SiHI on Si-terminated CoSi2(111)
functional: rev-vdW-DF2
remark: this method missed its lab check
formation energy (against SiH4(g), HI(g) and H2(g)): -1.74 eV

bare (10-10)-oriented GaN substrate, etch step (*N)2(*NCl)GaCl → the surface without it + GaCl(g) (GaCl leaving; once the site has reacted with 1 Cl2), simulation box with 0.99 nm² in-plane area
functional: HSE06-D3(BJ)//r2SCAN+rVV10
remark: not checked against measurements; a spin crossing wasn't calculated; it's only for a move to another site; the product is barely a minimum; the saddle may be that of another motion
reverse barrier (from the adsorbed products): 0.02 eV

low-density a-InGaZnO4 model with ρ = 4.75 g·cm⁻³, In atom (bonded to 5 O; 3.33 Å from the defect) at interstitial H (charge -1; as H on metal; nearest metals In at 1.7 Å, In at 3.0 Å, Ga at 3.2 Å, In at 3.3 Å and Zn at 3.6 Å)
functional: r2SCAN
remark: such values missed their lab check, which had only other elements; a learned potential made the glass; usually not the lowest form at this charge
quadrupole coupling C_Q of ¹¹⁵In: 226 MHz
field-gradient asymmetry η: 0.75

H/Si(110) at a coverage of one H on every top-layer Si atom, etch step (*Si)SiF3 + HF(g) → *SiH + SiF4(g) (HF breaking the last Si-Si back bond; once the site has reacted with 2 HF), simulation box with 1.25 nm² in-plane area
functional: r2SCAN+rVV10
remark: its k-points omit Γ, so the gap may be too wide
highest occupied level of the slab (before the step, relative to vacuum): -5.54 eV
lowest unoccupied level of the slab (before the step, relative to vacuum): -3.48 eV

amorphous In-Zn oxide (In:Zn = 1:3), O atom (bonded to 1 In and 3 Zn; 3.94 Å from the defect) at an O vacancy holding two H (charge +2; as one H on metal and a hydroxyl; the missing O was bonded to 2 In and 2 Zn; nearest metals Zn at 1.8 Å, Zn at 2.3 Å, In at 2.5 Å, In at 2.6 Å and Zn at 2.8 Å)
functional: r2SCAN
remark: such values missed their lab check; a learned potential made the glass
quadrupole coupling C_Q of ¹⁷O: -1.95 MHz
field-gradient asymmetry η: 0.64

gaseous IrOBr3⁻, doublet, anion of: tribromooxoiridium
functional: ωB97X-D3(BJ)
Ir-O distance: 1.699 Å
shortest Ir-Br distance (center to ligand): 2.404 Å
longest Ir-Br distance (center to ligand): 2.459 Å
smallest Br-Ir-Br angle: 91 degrees
largest Br-Ir-Br angle: 160 degrees
smallest Br-Ir-O angle: 96 degrees

a-Al2O3 with OH coverage of 7.2 nm⁻², C atom (bonded to H, C and N; one of 2 alike) of intact adsorbed 1,3-dimethylimidazol-2-ylidene, adsorbate coverage of 0.90 per nm²
functional: PBEsol ΔSCF on r2SCAN+rVV10 geometries
remark: one small patch, and a learned potential made the glass; the surface is metastable, as it has a lower form
core-level C 1s binding energy (from the vacuum level of the adsorbate-free surface, calibrated to one measured line): 291.64 eV

clean tungsten (110) surface, reaction [C5H4N]* + Ru(EtCp)2 → EtCp* + [C5H4N]Ru(EtCp)* (Ru(EtCp)2 = bis(ethylcyclopentadienyl)ruthenium) at a full inhibitor layer of pyridine (bound by pyridine → C5H4N* + ½ H2; 4.7 per nm²), less one molecule per cell,, 1.48 nm² slab cell, gas phase at 10 Pa
functional: transition-state theory on optB88-vdW//r2SCAN+rVV10
remark: not checked against measurements; from a constrained structure, not a true saddle; with estimated vibrations
log10 of the rate constant of the reaction from the adsorbed state in s⁻¹ (250 °C): -22.4

MoCl4(ads) → MoCl3(ads) + Cl(ads) on the Mo(111) surface
functional: harmonic transition-state theory on optB88-vdW//rev-vdW-DF2
remark: the same calculation in rev-vdW-DF2 missed its lab check on barriers; it probably has a faster way to split; the saddle is mainly another motion than the bond's breaking; further bonds break past the saddle
log10 of the forward rate constant in s⁻¹ (200 °C): 11.2
log10 of the forward rate constant in s⁻¹ (300 °C): 11.4
log10 of the forward rate constant in s⁻¹ (400 °C): 11.5
log10 of the backward rate constant in s⁻¹ (300 °C, per site at unit coverages): -6.6
log10 of the reaction probability per collision from the gas (300 °C): 0.0

the gas-phase dissociative electron attachment e⁻ + CrS3 → CrS2⁻ + S
functional: B2GP-PLYP-D3(BJ)//ωB97X-D3(BJ)
remark: not checked against measurements
thermochemical threshold energy at 0 K: -0.30 eV

TiAl in P4/mmm, P migration by the interstitial mechanism, in the fastest direction, along [001], under 1 bar of P2, as if the solution stayed dilute and no compound formed
functional: r2SCAN + harmonic transition-state theory
remark: not checked against measurements; run without spin, though r2SCAN would give the crystal moments
log10 of the permeability in atoms/(m s) (100 °C): -5.3
log10 of the permeability in atoms/(m s) (400 °C): 5.2
log10 of the permeability in atoms/(m s) (800 °C): 10.1

second intermediate in the aqueous cleavage of the Si-O bond of SiF3-OH by acid hydrolysis with H3O⁺, 3 further explicit waters, etchant at 1 mol/L, associative path; at this point: adduct
functional: B3LYP-D4/C-PCM
Si-O distance (bond to the leaving group): 1.873 Å